formula & symmetry & method & remark & theoretical band-gap energy [eV] & lab value \\
\hline
monoclinic Tl$_{2}$Cd$_{2}$UO$_{6}$ & C2/m & HSE & - & 2.73 & - \\
triclinic C$_{32}$H$_{16}$Cl$_{2}$N$_{8}$Sn & P-1 & HSE & - & 1.30 & - \\
UHg$_{2}$Cs$_{2}$Cl$_{6}$ & C2/m, #12 & HSE & - & 2.96 & - \\
tetragonal Y$_{5}$As$_{4}$P & I4/m & HSE & - & 0.00 & - \\
hexagonal Au$_{6}$Zn$_{6}$Ga & P6/mmm & r²SCAN & - & 0.00 & - \\
Sn$_{2}$Nb$_{2}$O$_{7}$ pyrochlore & - & HSE & - & 1.57 & band gap 2.4 eV (pyrochlore) \\
Sm2EuBeO5 & P21/c & r²SCAN & 4f levels left out & 0.77 & - \\
triclinic C$_{22}$H$_{24}$N$_{4}$O$_{8}$ & P-1 & r2SCAN+rVV10 & - & 1.43 & - \\
triclinic LiV$_{3}$O$_{6}$ & P1 & r2SCAN+U & - & 1.01 & - \\
monoclinic Rb$_{2}$SrUS$_{4}$ & P2/m & r2SCAN+rVV10 & - & 0.59 & - \\
rhombohedral NaSr$_{3}$OsO$_{6}$ & R-3c & HSE & - & 2.78 & - \\
monoclinic Sc$_{2}$MnFeSi$_{2}$C & Cm & r²SCAN & - & 0.00 & - \\